Formula & Symmetry & System & Functional & Remark & E_form [eV] \\
\hline
Ti3Al5 & Pmmm, No. 47 & neutral Ti antisite on the Al site (site 2 of 4), titanium-rich, 32 atoms/cell & GGA-PBE & doubtful: it includes the strain energy of another functional's geometry & 0.19 \\